According to DFT-r2SCAN, the (111) surface of B33 ZrNi in Cmcm (no spin) has a surface formation energy of 1.82 J/m².